Simulation summary

LiMnNbO4 [P4_322], neutral vacant Mn site (Va_Mn), supercell size: 28 atoms, reference: pure elements
functional: r²SCAN
remark: doubtful: it includes the strain energy of another functional's geometry
ΔEf: 3.66 eV